Simulation summary

| Crystal | Symmetry | System | Theory | Remark | Result |
|---|---|---|---|---|---|
| fluorinated α-Al2O3(0001), with 10.2 F per nm² | - | reaction Al* + 3 F* + 2 SiI4(g) → Al vacancy + AlFI2(g) + 2 SiFI3(g) at a top Al atom (originally bonded to 3 F and 3 O), in a rebuilt form of the surface, 1.37 nm² cell | r2SCAN+rVV10 | this method missed its lab check on which materials etch; the starting site has a lower form; the surface has many rebuilt forms, and lower ones may exist | overall reaction energy, normalized per atom removed 4.23 eV |
| BN | F$\bar{4}$3m, #216 | P incorporated on the B sublattice, uncharged | PBEsol (partly with r2SCAN force constants) + T-matrix and Boltzmann transport | the same calculation in r2SCAN missed its lab check; from a small supercell, whose images affect the defect strongly | defect concentration for a 10% reduction in lattice thermal conductivity at 300 K 4.4e+18 cm^-3; defect concentration for a 50% reduction in lattice thermal conductivity at 300 K 6.3e+19 cm^-3 |
| V_O near the a-HfO$_{2}$/a-SiO$_{2}$ interface | - | 0.6 Å into the amorphous HfO2 from interface 2, total charge +1, reaction: H in the O vacancy → the vacancy + H on a nearby anion | HISS | one path at one site in one model; an end point may not be fully relaxed; more than one step, with one saddle converged; the products have a lower arrangement; not checked against measurements | E$_{a}$,rev 0.06 eV |
| amorphous ternary oxide containing indium and gallium in a mole ratio of 1 to 5 | - | Ga atom (bonded to 5 O; 3.03 Å from the defect) at interstitial H (charge -1; as H on metal; nearest metals Ga at 1.6 Å, In at 2.5 Å, Ga at 3.0 Å, Ga at 3.2 Å and Ga at 3.5 Å) | r2SCAN | such values missed their lab check; a learned potential made the glass; usually not the lowest form at this charge | nuclear quadrupole coupling constant C_Q of ⁷¹Ga 22.2 MHz; electric-field-gradient (EFG) asymmetry η 0.55 |
| a-Si:H with C_H = 10 at.% (simulation cell: H$_{12}$Si$_{108}$) | - | reaction Si-H + H2O → Si-OH + H2 of one molecule with one Si-H bond, at one 1.5 Å bond picked as typical, with the attacked Si bonded to 2 H and 2 Si, and the leaving H to 1 Si | r2SCAN+rVV10 | this method missed its lab check on reaction energies; a learned potential made the glass; some cells of the glass have a lower form | Gibbs energy of reaction Δ$_{r}$G (25 °C, by-product as a free gas, all partial pressures 1 bar) -0.68 eV; Gibbs energy of reaction Δ$_{r}$G (400 °C, by-product as a free gas, all partial pressures 1 bar) -0.57 eV; Gibbs energy of reaction Δ$_{r}$G (900 °C, by-product as a free gas, all partial pressures 1 bar) -0.48 eV |
| Rh(C2H4)2(acac) adsorbed on Rh(111) precovered with 23.5 B per nm² | - | 1.57 nm² cell, acac: acetylacetonate | rev-vdW-DF2 | an adsorbed state may be short-lived; the layer has a lower arrangement that the search missed; the search may have missed a lower arrangement of the layer | closest Rh(ads)–B(surf) contact 2.24 Å; closest C(ads)–B(surf) contact 1.68 Å; maximum Rh-C bond length within the adsorbate 2.16 Å; length of the longest C-C bond within the adsorbed species 1.50 Å; maximum Rh-O bond length within the adsorbate 2.31 Å; maximum C-O bond length within the adsorbate 1.25 Å |
| wz-AlN with a cation-site In concentration of 8.33% | - | (0001) film, in-plane biaxial strain 0%, a single quasi-random Al$_{44}$In$_{4}$N$_{48}$ configuration, best (lowest) unconstrained path found for reversing P in 48 f.u. | r2SCAN+rVV10 | not checked against measurements | polarization reversal barrier 93.5 meV per formula unit |
| gaseous ZrCpH3⁻ | - | doublet, anion of: (cyclopentadienyl)trihydridozirconium | ωB97X-D3(BJ) | - | shortest central atom–ligand distance d(Zr–C) 2.414 Å; largest Zr–C separation between centre and ligand 2.584 Å; shortest central atom–ligand distance d(Zr–H) 1.926 Å; largest Zr–H separation between centre and ligand 1.980 Å; smallest Cp(centroid)–Zr–H angle 105 degrees; maximum Cp–Zr–H angle 136 degrees |
| gaseous CH2=NH | - | name: methanimine | ωB97X-D3(BJ) | - | q$_{Hirshfeld}$(CH$_{2}$ group) 0.13 e; q$_{Hirshfeld}$(NH group) -0.13 e |
| dehydrated a-SiO$_{2}$ (strained, exposed Si sites, 1.4 free OH nm⁻²) | - | Al atom (in C2H6Al; bonded to 2 C, and to 2 O of the surface) of reacted AlMe3 (split into C2H6Al (on O) and CH3 (on Si)), θ = 0.69 nm⁻² | PBEsol ΔSCF on r2SCAN+rVV10 geometries | not checked against measurements; one small patch, and a learned potential made the glass; the surface is metastable, as it has a lower form; other products may be lower | Al 2p3/2 chemical shift referenced to Al bonded to 3 C in trimethylaluminum (TMA) vapor -0.39 eV |
| bare W(110) | - | reaction BuCCH → C6H9* + H* (by C-H scission; BuCCH = 1-hexyne), 1.13 nm² cell | rev-vdW-DF2//r2SCAN+rVV10 | not checked against measurements | ΔE, separated reactants → adsorbed products -4.60 eV |
| bare Cu(111) | - | H2 adsorbed on a full inhibitor layer of acetic acid (bound by AcOH → C2H3O2* + ½ H2; 6.7 per nm²), 1.48 nm² cell | r2SCAN+rVV10 | - | shortest H–O distance between the molecule and the surface (H in the molecule, O in the surface) 2.52 Å; Bader charge of the adsorbate 0.00 e |
| 3C-SiC (F-43m) with Sn on 3.7% of the C sites (1.8×10²¹ cm⁻³) | - | periodic array of neutral dopants, at the undoped r2SCAN lattice, no spin-orbit coupling | r2SCAN | not checked against measurements | ratio of doped to pristine conduction band velocity where E$_{F}$ would lie with one electron per dopant, corrected for the array's zone folding 0.99; spectral weight of the unfolded conduction band at the level corresponding to one electron per dopant 82 %; Sn-derived fraction of the conduction band (CB) at the nominal Fermi level for one electron per impurity 5.9 %; pre-doping CB weight on the replaced atom at E$_{F}$ for 1 e⁻ per dopant 1.1 % |
| the reaction cyclo[CH(SiI2)CHCHCHCH]* → cyclo[CH(SiI)CHCHCHCH]* + I* on Si-terminated TiSi(210) (axes b < c < a) | - | - | RPBE//rev-vdW-DF2 | not checked against measurements | reaction energy relative to isolated adsorbed species, without coadsorbate interactions -0.37 eV |
| the gas-phase dissociative electron attachment e⁻ + BMe2(NCO) → BMe2⁻ + NCO | - | - | PBE0-D3(BJ)//ωB97X-D3(BJ) | not checked against measurements | thermochemical threshold at 0 K 5.90 eV |
| oxygen vacancy with incorporated hydrogen near the interface between amorphous HfO$_{2}$ and the amorphous InGa$_{3}$Zn$_{2}$O$_{8}$ beneath it | - | depth in a-InGa$_{3}$Zn$_{2}$O$_{8}$ = 1.4 Å, relative to interface 1 | HSE06 | one site in one model; includes a wider rearrangement of the stack; a lower structure may be missing; the passivant doesn't stay bonded at the defect; not checked against measurements | E$_{b}$(H) at constant q = +2 (vs. free H atom, E$_{b}$ > 0 means bound) 1.33 eV |
| yttrium interstitial in amorphous Si$_{4}$O$_{5}$N$_{2}$ | - | charge q = +1, E$_{F}$ − E$_{VBM}$ = E$_{g}$/2, mean of the per-cell minimum-energy sites | r2SCAN+rVV10 on r2SCAN geometries | not checked against measurements; a learned potential made the glass | insertion energy relative to bulk Y -2.36 eV; solution energy relative to a free yttrium atom -6.70 eV |
| AlY | Cmcm, #63 | randomly distributed Y_Al substitutional defects, 6.2 defects per 100 lattice sites, i.e. 12% of the Al sublattice | r2SCAN on PBEsol geometries | even the perfect host changes shape in PBEsol, so it may not keep this structure; a cell changed shape, which a film might not allow | density of states at the Fermi level 0.95 states/(eV atom) |
| Si | Fd-3m | ordered alloy with B on 1 of 32 Si sites, neutral Si31B cell of symmetry I-43m, in tension along [111], other stresses relaxed | r2SCAN | past the peak, where the crystal may have given way | length of the most stretched Si–B bond at 17.2% tensile strain 3.573 Å |
| SiMe3(NEt2) adsorbed on β-Si3N4(0001) with 6.0 NH2 and 6.0 NH per nm² | - | molecular adsorption, coverage 0.67 nm⁻² | RPBE-D3//r2SCAN+rVV10 | not checked against measurements | adsorption energy E$_{ads}$ (negative = exothermic) -0.64 eV |
| Nb | Im$\bar{3}$m, #229 | fluorine displaced off-center from the niobium lattice site | r2SCAN | - | relaxation volume V$_{rel}$ calculated with a supercell of 216 lattice sites -3.7 Å^3; minimum interatomic distance between the defect atom and Nb 2.23 Å; displacement of the F defect atom from its site center 1.32 Å; Q$_{Bader}$(F), defect atom -0.84 e |
| gas-phase reaction Ga(NEt2)3 + HF → GaF(NEt2)2 + HNEt2 | - | - | CCSD(T)//PBE0-D3(BJ) | not checked against measurements | ΔH$_{rxn}$ at 298 K -57.4 kJ mol⁻¹ |
| borophosphosilicate glass with three B and two P to 14 Si (modelled as Si28B6P4O75) | - | reaction B-O + H2O → B-OH + H-O of one molecule with one B-O bond, at one 1.36 Å bond picked for a low product, with the attacked B bonded to 3 O, and the leaving O to 1 B and 1 Si at an angle of 149° to the bond, in the product | r2SCAN+rVV10 | the glass is a bond-switching model; other bonds change too | QTAIM charge of the attacked B center 2.42 e; partial charge (Bader) on the leaving O -1.48 e; atoms-in-molecules (AIM) net charge of the molecule's oxygen -1.44 e; net Bader charge on the transferring H 0.67 e |
| cleavage of the In–Sb bond by HCl in water for the In(OH)$_{2}$(H$_{2}$O)-SbH$_{2}$ cluster model of InSb | - | 3 additional explicit water molecules, 1 M preassociated etchant, incoming ligand binds to the metal first | ωB97M-V/C-PCM//B3LYP-D4 | this method missed its lab check; includes the metal's uptake of water; the metal may hold too few waters | Gibbs free energy of association of the separated reactants into the reactant complex at 25 °C -57.6 kJ mol⁻¹; free energy of the In–Cl bond-forming transition state TS1 relative to the isolated reactants at 25 °C -58.0 kJ mol⁻¹; relative Gibbs energy of intermediate 1 (bond intact, new group other than H2O on the metal center, 25 °C, separated reactants = 0) -94.9 kJ mol⁻¹; ΔG‡ of TS2 (3 H transfers) measured from the separated reactants at 25 °C 57.8 kJ mol⁻¹; ΔG of the second intermediate vs. separated reactants (bond intact, new ligand other than H2O on the metal, 25 °C) -2.8 kJ mol⁻¹; ΔG(separated reactants → product complex) at 25 °C -16.4 kJ mol⁻¹ |
| bare cobalt(0001) | - | bis(ethylcyclopentadienyl)ruthenium adsorbed on a full inhibitor layer of aniline (bound by aniline → C6H6N* + ½ H2; 2.0 per nm²), in-plane cell area 1.47 nm² | transition-state theory on optB88-vdW//r2SCAN+rVV10 | not checked against measurements; the inhibitors move aside, over an unknown barrier; with estimated vibrations | Arrhenius activation energy for molecular desorption (250 °C) 1.18 eV; base-10 logarithm of the rate constant for desorption of the intact molecule in s⁻¹ at 150 °C 4.2; base-10 logarithm of the rate constant for desorption of the intact molecule in s⁻¹ at 250 °C 6.9; base-10 logarithm of the rate constant for desorption of the intact molecule in s⁻¹ at 350 °C 8.7 |
| [GaCl$_{4}$]⁻ anion in water | - | singlet tetrahedral complex | ωB97M-V/SMD//B3LYP-D4 with no outer waters | - | HOMO energy -10.611 eV; lowest unoccupied molecular orbital (LUMO) energy (state may be diffuse) 0.405 eV; solvation free energy (continuum model) -173.4 kJ mol⁻¹; dipole moment about the center of mass 0.01 D |
| amorphous ternary oxide containing indium and gallium in a mole ratio of 1 to 1 | - | O atom (of a hydroxyl; neighbours Ga at 1.93 Å (which has 5 O), In at 2.12 Å (5 O); H at 0.993 Å; 0.99 Å from the defect) at interstitial H (charge +1; as a hydroxyl; nearest metals Ga at 2.4 Å, In at 2.6 Å, In at 2.6 Å, In at 2.9 Å and In at 3.2 Å), 1 eV broadening applied, energy calibrant: measured ZnO peak | LAK with a full core hole on r2SCAN geometries | such values missed their lab check; a learned potential made the glass | rising-edge energy at 0.25 Mb in the O K-edge absorption spectrum 533.38 eV; centroid energy of the O K-edge absorption spectrum between 528 and 548 eV 539.54 eV; photon energy of the 1st of 2 absorption maxima at the oxygen K edge 538.5 eV; energy position of oxygen K-edge XANES peak 2 of 2 546.6 eV |
| chlorine incorporated at one Al lattice site 1.1 Å beneath the Al$_{3}$Ti(110) surface (Al-terminated) | - | Cl moves off-site on relaxation | r2SCAN+rVV10 on rescaled rev-vdW-DF2 geometries | the same calculation in rev-vdW-DF2 missed its lab check on pure metals | energy to replace one aluminum atom with chlorine, referred to gaseous HCl less half a molecule of H$_{2}$ and to solid aluminum 1.00 eV; solute segregation energy (zero at the corresponding site 4.0 Å deep, negative where this site is more stable) -0.75 eV |
| gaseous TaS | - | name: tantalum monosulfide | B2GP-PLYP-D3(BJ)//ωB97X-D3(BJ) | not checked against measurements; includes a large, rough spin-orbit shift | first VDE of the corresponding monoanion 1.07 eV |
| clean ZrN(100) surface with an adsorbed Ir_2 cluster | - | adsorption only, no surface reaction | RPBE | the same calculation in r2SCAN+rVV10 missed its lab check; the program warned about an electronic state | energy of the heaped or upright form less the flat-lying form 1.15 eV |
| aqueous [Fe(NH2OH)(H2O)5]³⁺ | - | octahedral, sextet, ligand bound by 1 O on N, protonated at amine N; ligand, in any protonation state: hydroxylamine | B3LYP-D4/C-PCM with no outer waters | - | r(O–H) for the most positive H 0.974 Å; ZPE correction 441.1 kJ mol⁻¹; CN_Fe 6 |
| non-crystalline SiC hydrogenated to 42 at.% H (cell formula Si$_{40}$C$_{44}$H$_{60}$) | - | reaction Si-H + HCl → Si-Cl + H2 of one molecule with one Si-H bond, at the bond with the most stable TS found | r2SCAN on r2SCAN+rVV10 geometries | barely checked against measurements; the glass is a bond-switching model; probably about 0.2 eV too low, to judge by coupled cluster on molecules | barrier height from the molecule's lowest-energy configuration adjacent to the bond 0.65 eV |